Simulation summary

Compound & Space group & System & Theory & Remark & Result \\
\hline
CrFe4Ir & F-43m & Pt substituting for Ir, 1 in 4 & MACE-MPA-0 (machine-learned potential) & - & substitution energy -0.24 eV \\
Al2 Hf6 N1(1 1 1) surface & Fm-3m & 10.0 Å film & r2SCAN meta-GGA & - & work function 4.24 eV \\
Ba1 Co1 O8 V2(10-10) surface & P-3 & 4.5 Å film & r2SCAN meta-GGA & - & magnetic moment 0.08 μB/atom \\
Al4 Ga1 Ir1(0 1 0) surface & I4_1/amd & 8.4 Å film & PET-OMAD-S (machine-learned potential) & - & surface energy 1.34 J/m2 \\
Co4Ni3 & P63/m & (0001) surface, 9.9 Å film & HSEsol & - & magnetic moment 1.46 μB/atom \\
Cu2 Ge1 La2 Sn1(11-20) surface & P-6m2 & 4.4 Å film & r2SCAN meta-GGA & - & ionization potential 3.64 eV \\
Cs1 Te2 Ti1(0 0 1) surface & C2/c & 5.9 Å film & r2SCAN+D3(BJ) & doubtful: it includes the strain energy of another functional's geometry & surface energy 0.57 J/m2 \\
BaPdN & P42/mmc & O substituting for N, 1 in 8 & r2SCAN meta-GGA & - & density of states within about 0.4 eV of the Fermi level 0.468 states/eV per atom \\
Fe4 P2 Sc1 & P4_2/mnm & Ru atom occupying a Fe lattice site (Ru_{Fe}), 1 in 16 & r2SCAN+rVV10 & - & density of states within about 0.4 eV of the Fermi level 0.587 states/eV per atom; spin polarisation near the Fermi level -22.48 %; net spin moment of the cell 35.92 μB; largest spin moment on one atom 2.684 μB \\
iridium (Ir) & R-3m & (11-20) facet, 10.8 Å film & SG4 & doubtful: it includes the strain energy of another functional's geometry & surface energy 3.39 J/m2 \\
Co6 Cu5 Ni1 & Pm & Fe atom occupying a Co lattice site (Fe_{Co}) (site 3 of 6), 1 in 12 & r2SCAN meta-GGA & - & density of states within about 0.4 eV of the Fermi level 0.690 states/eV per atom; spin polarisation near the Fermi level -58.70 %; net spin moment of the cell 24.63 μB; largest spin moment on one atom 3.023 μB \\
As13 Br2 La26 Te11 & P1 & far pair & DFT (PBEsol) & - & density of states within about 0.4 eV of the Fermi level 0.509 states/eV per atom; interaction energy of the pair (negative for attraction) -0.004 eV \\